DFT-PBEsol gives AlGaNP in Pmn21 a density of 3.883 g/cc, an average nearest-neighbor distance of 2.024 angstrom, an a of 3.472 angstrom, a unit-cell parameter b of 6.169 angstrom, a c of 5.657 angstrom and an average Ga nearest-neighbor distance of 2.014 angstrom.
DFT (LDA) gives a (110) slab of In₄Cu in Ccce (thickness t = 8.2 Å) an average DOS within approximately ±0.2 eV of the Fermi level of 0.478 states/eV per atom.
DFT-r2SCAN gives Hf substituting for Th (16-fold site) in PuNi3-type ThFe3 in R-3m (16.7% Hf) an average DOS within approximately ±0.4 eV of the Fermi level of 0.832 states/eV per atom, a spin polarisation in the vicinity of the Fermi level of -39.61 %, a total magnetization of the cell of 38.84 μ_B and a max. atomic spin moment ms of 2.753 μ_B.
DFT-PBE predicts that a (112̄0) slab of Zn₄MgS₅ in R3m (thickness t = 7.8 Å) has a surface energy of 0.4 J m⁻².
Experimentally, the (110) surface of GaAs (F-43m) has a surface energy of 0.86 J/m² (zinc-blende, (110) face). DFT-r2SCAN predicts that the (110) surface of zinc-blende GaAs in F-43m (4.0 Å film) (remark: doubtful: it includes the strain energy of another functional's geometry) has a surface energy of 0.6 J m⁻².
DFT (LDA) gives Nb2W3Mo2 in C2/m an E_form of -0.1 eV per atom.
DFT-PBEsol predicts that Al_{Si} (next to 9 Si, 2 Ti and 3 Zr) in TiZrSi₄ in F222 (1/24 substitution) has an average DOS within approximately ±0.4 eV of the Fermi level of 0.380 states/eV per atom.
MACE-MPA-0 (machine-learned potential) predicts that Mo₄Nb₃ in C2/m (remark: without LO-TO splitting) has a highest phonon wavenumber at q = 0 (without LO–TO splitting) of 242 cm^-1.